Computed values

compound & space group & theory & remark & K/μ & P-wave velocity V_P [km s⁻¹] & transverse speed of sound [km s⁻¹] & v_m [km s⁻¹] & T_D [K] & minimum lattice thermal conductivity κ_min [W/(m K)] \\
\hline
NbVSi & Pnma & r2SCAN & metallic, and in good metals electrons carry most of the heat & 1.66 & 7.58 & 4.38 & 4.87 & 592 & 1.5 \\
Rh2NbGa & No. 139 & r2SCAN & metallic, and in good metals electrons carry most of the heat & 3.00 & 5.66 & 2.72 & 3.06 & 372 & 1.0 \\
HoGa3 & No. 194 & r2SCAN & metallic, and in good metals electrons carry most of the heat & 1.46 & 4.26 & 2.55 & 2.82 & 316 & 0.74 \\
Pt7BiSb2 & I4/mmm & r2SCAN & metallic, and in good metals electrons carry most of the heat & 5.58 & 3.64 & 1.38 & 1.57 & 176 & 0.51 \\
Cr3Pd12Zn & No. 123 & r2SCAN & metallic, and in good metals electrons carry most of the heat & 3.07 & 4.79 & 2.28 & 2.57 & 312 & 0.87 \\
CoNi5As & No. 123 & r2SCAN & metallic, and in good metals electrons carry most of the heat & 2.48 & 5.81 & 2.97 & 3.33 & 437 & 1.3 \\
HfZr2Rh & No. 63 & r2SCAN & metallic, and in good metals electrons carry most of the heat & 2.97 & 4.18 & 2.01 & 2.26 & 246 & 0.61 \\
NiRu3Ga4 & No. 47 & r2SCAN & metallic, and in good metals electrons carry most of the heat & 2.10 & 5.84 & 3.15 & 3.51 & 443 & 1.2 \\
WOF4 & No. 79 & r²SCAN+rVV10 & - & 1.34 & 2.88 & 1.76 & 1.95 & 245 & 0.64 \\
Li2Fe3(P2O7)2 & P21/c & r²SCAN+U & - & 1.96 & 6.30 & 3.47 & 3.87 & 515 & 1.5 \\
Yb5Pt3 & No. 193 & r2SCAN & metallic, and in good metals electrons carry most of the heat & 2.14 & 2.94 & 1.58 & 1.76 & 183 & 0.41 \\
Ni9IrZn2 & No. 123 & r2SCAN & metallic, and in good metals electrons carry most of the heat & 2.21 & 5.60 & 2.97 & 3.32 & 442 & 1.3 \\
ordered Mg0.75Hg0.25S & No. 31 & r2SCAN & - & 3.10 & 4.88 & 2.32 & 2.61 & 271 & 0.65 \\
PrBS3 & No. 33 & r2SCAN & - & 2.32 & 4.85 & 2.54 & 2.84 & 307 & 0.73 \\
KCuPO4 & P21 & r2SCAN & - & 2.21 & 5.11 & 2.72 & 3.04 & 374 & 1.0 \\
C8H6Br2HgN4 & No. 14 & r²SCAN+rVV10 & - & 2.43 & 2.60 & 1.34 & 1.50 & 191 & 0.54 \\
Sr3Ga3SbSi2O14 & No. 150 & r2SCAN & - & 2.20 & 6.10 & 3.24 & 3.62 & 457 & 1.3 \\
PuGa3 & R-3m & r2SCAN & metallic, and in good metals electrons carry most of the heat & 1.65 & 3.74 & 2.16 & 2.40 & 266 & 0.62 \\
ZnFe(PO4)2 & No. 11 & r²SCAN+U & metallic, and in good metals electrons carry most of the heat & 1.48 & 5.16 & 3.07 & 3.40 & 450 & 1.2 \\
CuFeCrO4 & P4122 & r²SCAN+U & - & 2.42 & 7.15 & 3.69 & 4.13 & 564 & 1.7 \\
La2AsS & No. 166 & r²SCAN+rVV10 & metallic, and in good metals electrons carry most of the heat & 1.74 & 4.87 & 2.78 & 3.09 & 305 & 0.64 \\
Fe2Ge & No. 62 & r2SCAN & metallic, and in good metals electrons carry most of the heat & 2.32 & 4.67 & 2.44 & 2.73 & 348 & 0.98 \\
Sr3MgMn2O7 & No. 25 & r²SCAN+U & metallic, and in good metals electrons carry most of the heat & 1.98 & 6.40 & 3.52 & 3.92 & 495 & 1.3 \\
Ti2CoIn & No. 12 & r2SCAN & metallic, and in good metals electrons carry most of the heat & 2.21 & 5.16 & 2.74 & 3.06 & 356 & 0.90 \\